* cubic BAs (F-43m, No. 216), constant hydrostatic P = −2 GPa, tension ∥ [100], other σij relaxed, σ and ε referenced to the state under P alone: DFT-r2SCAN lowest phonon frequency at 27.5% tensile strain (small-supercell wavevectors, translational modes excluded, negative if imaginary) 3.24 THz
* bilayer of H-MoSTe (S-Mo-Te from the bottom) on H-MoSTe (Te-Mo-S from the bottom) sliding from AbA BcB to AbA CaC stacking, atomic planes listed from the bottom, A/B/C for anions and a/b/c for cations: rev-vdW-DF2 (remark: not checked against measurements; sensitive to the choice of valence shells) interlayer cohesive energy 23.26 meV/Å², E_barrier for interlayer sliding 19.40 meV per unit cell, barrier height per unit area along the sliding path 2.005 meV/Å², critical shear stress for interlayer sliding 525 MPa
* hydroxylated α-Al2O3(0001), with 15.3 bridging OH per nm², band of the O-H stretch of hydrogen-bonded OH bonded to two Al (the lower in wavenumber of 2 such; one mode per cell) at the reacting site after the step O-H* + O-HfCl3* → (O)2HfCl2* + HCl (earlier: HfCl4 binds at O-H and loses Cl as HCl), 1.4 nm² cell: r²SCAN+rVV10 (remark: such values missed their lab check in r2SCAN+rVV10; the product may have lower forms; rough for a hydrogen-bonded group) anharmonic frequency (Morse estimate) 3387 1/cm
* In2O3 (amorphous), In atom (bonded to 5 O; to 6 O without the defect; 2.25 Å from the defect) at an O vacancy (charge +2; the missing O was bonded to 3 In; nearest metals In at 2.3 Å, In at 2.3 Å, In at 2.6 Å, In at 3.0 Å and In at 3.5 Å): DFT-r2SCAN (remark: not checked against measurements; a learned potential made the glass; includes a lasting rearrangement of the glass; without the cell's charged background, about 0.2 eV higher per unit of positive charge; with the core hole its sign may differ) In 1s binding energy shift in the initial-state approximation, relative to the In mean in the pristine film 0.64 eV, initial-state indium 1s core-electron binding energy minus that of the same atom without the defect 0.41 eV
* a-In-Zn-O (cation ratio In:Zn = 2:1), O atom (bonded to 4 In; 3.68 Å from the defect) at an O vacancy holding one H (charge +1; as H on metal; the missing O was bonded to 2 In and 1 Zn; nearest metals Zn at 1.8 Å, In at 2.1 Å, In at 2.6 Å, In at 3.7 Å and Zn at 3.8 Å): DFT-r2SCAN (remark: not checked against measurements; a learned potential made the glass; includes a lasting rearrangement of the glass; without the cell's charged background, about 0.2 eV higher per unit of positive charge; with the core hole its sign may differ) O 1s binding energy shift in the initial-state approximation, relative to the O mean in the pristine film 0.35 eV, initial-state oxygen 1s core-electron binding energy minus that of the same atom without the defect -0.05 eV
* dissociation of adsorbed Mo(CH2CHCHCH2)3 into adsorbed Mo(CH2CHCHCH2)2(CH2CHCHCH) and H on CH2CHCHCH2-precovered Mo(110) (1.7 CH2CHCHCH2 per nm²), simulation cell of 1.75 nm² in the surface plane: harmonic transition-state theory on r²SCAN+rVV10//rev-vdW-DF2 (remark: the same calculation in rev-vdW-DF2 missed its lab check on clean surfaces' barriers; may be too fast, as any rise to the separated fragments isn't counted) log10(k1/s⁻¹), forward step, T = 200 °C 12.2, log10(k1/s⁻¹), forward step, T = 300 °C 12.4, log10(k1/s⁻¹), forward step, T = 400 °C 12.5
* InGaZnO4, recoiling O atom, layered, Ga/Zn-ordered structure, axes b < a < c, bonded to 1 Ga and 3 In, 182-atom cell at 0 K, kicked along [-1 0.49 -0.37], 60° from pointing at a bonded neighbour, on a line that passes 0.8 Å from the Zn atom 3.7 Å ahead, one trajectory after a recoil of 20.6 eV: r²SCAN molecular dynamics (remark: may be off, as a trajectory didn't conserve energy well) instantaneous KE of the primary recoil (t = 314.73 fs) 0.03 eV, instantaneous KE of the primary recoil (t = 468.48 fs) 0.08 eV, instantaneous KE of the primary recoil (t = 700.97 fs) 0.04 eV
* amorphous phase of GeSe2, reaction Ge-Se + HCl → Ge-Cl + H-Se of one molecule with one Ge-Se bond, at one typical 2.36 Å bond of the attacked GeSe4 unit, leaving Se shared by 2 Ge with a bond angle of 102°, product-state values: r²SCAN+rVV10 (remark: a learned potential made the glass) Ge···Se separation of the attacked centre and the leaving atom 3.09 angstrom, Ge···Cl separation of the attacked centre and the guest molecule's Cl 2.18 angstrom, Cl–H distance (Cl from the molecule, H the transferred atom) 4.55 angstrom, r(leaving Se···transferred H) 1.48 angstrom
* hexagonal Re (P63/mmc, No. 194), iron diffusion by exchange with a vacancy, substitutional on the Re site, paired with V_Re: PBEsol on r²SCAN geometries (remark: not checked against measurements) barrier to long-range 3D migration 1.74 eV, highest transition-state energy among the impurity hops, referenced to the ground-state impurity–vacancy complex 1.74 eV, solute–vacancy binding enthalpy at 0 K (positive when the pair is bound) 0.04 eV
* monoclinic HfO2(001) hydroxylated to 7.6 bridged OH groups/nm², Cl atom (in Cl4Ta; bonded to Ta; one of 2 alike) of the adsorbed product of the step O-H* + TaCl5 → O-TaCl4* + HCl, coverage 0.95 × 10¹⁴ cm⁻²: HSE06 ΔSCF on r²SCAN+rVV10 geometries (remark: not checked against measurements; the product may have lower forms) Cl 2p3/2 chemical shift referenced to gas-phase TaCl5, mean of 5 Cl bonded to Ta -2.12 eV
* polar Pca2₁ Hf0.5Zr0.5O2 with cation-site fractions of 6.25% Ge and 6.25% Ti, fully relaxed, one Hf14Zr14Ge2Ti2O64 SQS, lowest unconstrained polarization switching pathway found for 32 f.u.: r²SCAN+rVV10 (remark: the saddle is unconfirmed) transition-state volume per cation 33.48 Å3, calculated bandgap energy (at the transition state) 3.5 eV
* third transition state in the aqueous cleavage of the Si-O bond of Si(CF3)(OH)2-OSiH3 (a cluster model of a low-k film or a silane's monolayer) by water (helped by H3PO4), 3 further explicit waters, etchant at 1 mol/L, associative path; at this point: H transfer: B3LYP-D4/C-PCM distance between the central Si and the leaving O 1.849 angstrom, magnitude of the unstable-mode frequency 558 1/cm
* SiC (P63mc), interstitial He at the Si core of the basal 30° Shockley partial, 4H polytype, Burgers vector 1/3⟨1-100⟩, line along ⟨11-20⟩, glide plane (0001), core structure: glide set, with its core atoms paired along the line, one defect per 12.3 Å of line: DFT-r2SCAN nearest-neighbor distance of He in bulk, q = 0 2.01 angstrom, Löwdin atomic charge on He in the bulk (q = 0) 0.11 e, relaxation volume in the bulk, charge state 0 3.5 Å3
* amorphous In-Ga-Zn oxide (In:Ga:Zn = 2:3:1), O atom (bonded to 3 In and 1 Ga; to 2 In and 1 Ga without the defect; 3.34 Å from the defect) at interstitial H (charge -1; as a hydroxyl; nearest metals Ga at 2.3 Å, In at 2.8 Å, In at 2.8 Å, In at 2.9 Å and Ga at 2.9 Å): HSE06 on r²SCAN geometries (remark: such values missed their lab check; a learned potential made the glass; metals trap two of the electrons, and in HSE06 such forms are almost never as stable as charge +1; includes a lasting rearrangement of the glass) ¹⁷O quadrupolar coupling constant C_Q 2.26 MHz
* AlN(10-10), with one F on each top Al and one H on each top N, Cl atom (bonded to Al of the surface; accepting an H bond from N) of reacted SiH2Cl2 (split into ClFH2Si (with F from the slab, with no bond to the surface) and Cl (on Al)), coverage 1.08 × 10¹⁴ cm⁻²: PBEsol ΔSCF on r²SCAN+rVV10 geometries (remark: its lab check passed, but had no case like this; other products may be lower) BE(Cl 2p3/2) relative to E_vac of the surface prior to adsorption (single-line experimental calibration) 205.19 eV
* bare TiN(100), O atom (bonded to C, and to Ti of the surface) of intact adsorbed HCHO, coverage 0.86 per nm²: RPBE ΔSCF on r²SCAN+rVV10 geometries (remark: not checked against measurements) O 1s BE shift (after adding the work function of the surface without adsorbates, reference: O attached to C in HCHO vapor) -6.32 eV